DFT results

compound; system; method; remark; result
HfS2:Br (space group P-3m1) with Br substituting 1.04% of S, [Br_S] = 3.1×10²⁰ cm⁻³; bulk layered compound, periodic impurities in the neutral charge state, lattice vectors from r2SCAN+rVV10 before doping, SOC off; TASK on r2SCAN+rVV10 geometries; the same calculation in HSE06 missed its lab check; "calculated change in the band gap (undoped host with as many electrons in jellium) 0.001 eV; optical effective mass (undoped host with as many electrons in jellium) 0.679 m_e; unscreened plasma energy (undoped host with as many electrons in jellium) 0.794 eV"
cubic BN (F-43m) doped with Be on 6.25% of the B sites (5.3×10²¹ cm⁻³); periodic charge-neutral doping, pristine r2SCAN lattice constants, SOC not included; HSE06 on r2SCAN geometries; this method missed its lab check; "calculated change in the band gap (undoped host with as many holes in jellium) -0.043 eV; optical effective mass (undoped host with as many holes in jellium) 0.714 m_e; unscreened plasma energy (undoped host with as many holes in jellium) 3.20 eV"
P-doped ZnO (P63mc, 2.78% of Zn sites substituted, 1.2×10²¹ cm⁻³); periodic charge-neutral dopants, lattice of the undoped crystal from r2SCAN, site point group m, no spin-orbit coupling; HSE06 on r2SCAN geometries; "this method missed its lab check; another form is close in energy, and other methods may prefer it"; "calculated change in the band gap (undoped host with as many electrons in jellium) -0.136 eV; rise of the absorption edge (undoped host with as many electrons in jellium) 1.223 eV; optical effective mass (undoped host with as many electrons in jellium) 0.437 m_e; unscreened plasma energy (undoped host with as many electrons in jellium) 1.93 eV"
ZnO (space group P6_3mc) doped with 5.9×10²⁰ cm⁻³ of Bi replacing 1.39% of the Zn atoms; periodic charge-neutral doping, pristine r2SCAN lattice constants, SOC not included; LAK on r2SCAN geometries; the same calculation in HSE06 missed its lab check; "calculated change in the band gap (undoped host with as many electrons in jellium) -0.004 eV; rise of the absorption edge (undoped host with as many electrons in jellium) 0.920 eV; optical effective mass (undoped host with as many electrons in jellium) 0.398 m_e; unscreened plasma energy (undoped host with as many electrons in jellium) 1.43 eV"
P-4m2 phase of GaAlAs2 in which sulfur substitutes for 6.25% of the arsenic atoms (1.4×10²¹ dopants per cm³); non-SOC calculation, ordered alloy host at its undoped r2SCAN lattice constants, periodic neutral impurity array; r2SCAN; the same calculation in HSE06 missed its lab check; calculated change in the band gap (undoped host with as many electrons in jellium) -0.006 eV
Cl-doped GaN (P63mc, 2.78% of N sites substituted, 1.2×10²¹ cm⁻³); periodic charge-neutral doping, pristine r2SCAN lattice constants, SOC not included; HSE06 on r2SCAN geometries; this method missed its lab check; "calculated change in the band gap (undoped host with as many electrons in jellium) -0.230 eV; rise of the absorption edge (undoped host with as many electrons in jellium) 1.982 eV; optical effective mass (undoped host with as many electrons in jellium) 0.557 m_e; unscreened plasma energy (undoped host with as many electrons in jellium) 2.46 eV"
GaAlAs2 (space group P-4m2) in which Si replaces 3.12% of the Ga atoms (3.4×10²⁰ cm⁻³); non-SOC calculation, ordered alloy host at its undoped r2SCAN lattice constants, periodic neutral impurity array; TASK on r2SCAN geometries; the same calculation in HSE06 missed its lab check; calculated change in the band gap (undoped host with as many electrons in jellium) -0.008 eV
HfS2:N (space group P-3m1) with N substituting 1.04% of S, [N_S] = 3.1×10²⁰ cm⁻³; bulk layered compound, periodic impurities in the neutral charge state, lattice vectors from r2SCAN+rVV10 before doping, SOC off; LAK on r2SCAN+rVV10 geometries; the same calculation in HSE06 missed its lab check; "calculated change in the band gap (undoped host with as many holes in jellium) 0.011 eV; optical effective mass (undoped host with as many holes in jellium) 0.838 m_e; unscreened plasma energy (undoped host with as many holes in jellium) 0.715 eV"
GaAs (F-43m) with Sn replacing 3.12% of the As atoms (6.9×10²⁰ cm⁻³); periodic charge-neutral doping, pristine r2SCAN lattice constants, SOC not included; TASK on r2SCAN geometries; the same calculation in HSE06 missed its lab check; "calculated change in the band gap (undoped host with as many holes in jellium) 0.009 eV; rise of the absorption edge (undoped host with as many holes in jellium) 0.429 eV; optical effective mass (undoped host with as many holes in jellium) 0.402 m_e; unscreened plasma energy (undoped host with as many holes in jellium) 1.54 eV"
CdTe (F-43m) with Li on 1.56% of the Cd sites (2.3×10²⁰ cm⁻³); periodic array of neutral dopants, at the undoped r2SCAN+rVV10 lattice, no spin-orbit coupling; r2SCAN; the same calculation in HSE06 missed its lab check; "calculated change in the band gap (undoped host with as many holes in jellium) 0.007 eV; rise of the absorption edge (undoped host with as many holes in jellium) 0.168 eV; optical effective mass (undoped host with as many holes in jellium) 0.601 m_e; unscreened plasma energy (undoped host with as many holes in jellium) 0.720 eV"
GaSb:Te (F-43m, [Te] = 1.1×10²¹ cm⁻³, 6.25% of the Sb sublattice); neutral dopants in a periodic supercell, lattice constants fixed at the undoped r2SCAN+rVV10 values, without SOC; HSE06 on r2SCAN geometries; this method missed its lab check; calculated change in the band gap (undoped host with as many electrons in jellium) -0.010 eV
InP (F-43m) with Ca on 1.56% of the In sites (3.1×10²⁰ cm⁻³); periodic array of neutral dopants, at the undoped r2SCAN+rVV10 lattice, no spin-orbit coupling; LAK on r2SCAN geometries; the same calculation in HSE06 missed its lab check; "calculated change in the band gap (undoped host with as many holes in jellium) 0.005 eV; rise of the absorption edge (undoped host with as many holes in jellium) 0.213 eV; optical effective mass (undoped host with as many holes in jellium) 0.539 m_e; unscreened plasma energy (undoped host with as many holes in jellium) 0.886 eV"